compound & space group & system & theory & remark & result \\
\hline
one added water molecule (whole or as two hydroxyls) in amorphous In-Zn oxide (In:Zn = 1:5) & - & at a site beside a void where it rests at charge 0 as two hydroxyls, with O bonded to Zn at 1.94 Å, Zn at 1.98 Å, Zn at 2.30 Å, and O bonded to Zn at 1.97 Å, Zn at 2.16 Å, Zn at 2.22 Å, Fermi level at the conduction band minimum, against water vapour & HSE06 (relaxed in HSE06) & a learned potential made the glass; not checked against measurements, and a related check on crystals missed; without dispersion; one site in one model & formation energy at charge 0 -0.65 eV \\
O(2×1)/Mo(110) with threefold-hollow adsorption at θ_O = 0.5 & - & C atom (bonded to 2 H, C and Al; C-C 1.53 Å, C-Al 2.03 Å) of intact adsorbed AlEt3, coverage 0.89 per nm² & RPBE ΔSCF on r2SCAN+rVV10 geometries & not checked against measurements; at best metastable, as a reacted form is lower & core-level C 1s binding-energy shift (relative to C bonded to 2 H, C and Al in gaseous AlEt3, after adding the adsorbate-free surface's work function) -1.36 eV \\
alpha-Al2O3 & R-3c & S on O's site, net spin 1 μB at charge +1 and 0 μB at charge 0 & HISS & one charge is never the lowest (negative U); such barriers missed their lab check, and real ones can be far lower & classical hole trapping barrier from configuration-coordinate potential energy curves, defect charge 0 before capture 0.24 eV; Marcus barrier for valence-band hole capture by the 0 charge state 0.19 eV \\
an adlayer of HCOO on Rh(111) & - & 1.01 nm² cell & RPBE//rev-vdW-DF2 & - & integral formation energy per adsorbate at 8.9 nm⁻² coverage, vs. H2O(g), CH4(g) and H2(g) 2.69 eV; integral formation energy per adsorbate at 9.9 nm⁻² coverage, vs. H2O(g), CH4(g) and H2(g) 2.99 eV \\